DFT results

free-standing (111) slab of polar orthorhombic (Pca21) HfO2 with 2 cation layers, c is the polar axis, no adsorbates, in-plane lattice allowed to relax, areas and surface polarity labels refer to the as-cut slab / r2SCAN on r2SCAN+rVV10 geometries (remark: not checked against measurements) / energy of the crystal that it was cut from relative to the bulk monoclinic (P21/c) phase: 61.7 meV per cation
t-Hf0.5Zr0.5O2 (100) slab in vacuum (P42/nmc, 8 cation layers), 1 NH-for-O substitution(s) per 37 Å² surface cell on each side, layer-by-layer Hf/Zr ordering, indices of the 3.6 × 3.6 × 5.2 Å bulk cell / one-shot HSE06 on r2SCAN+rVV10 orbitals and geometries (remark: not checked against measurements) / energy of the crystal that it was cut from relative to the bulk monoclinic (P21/c) phase: 125.5 meV per cation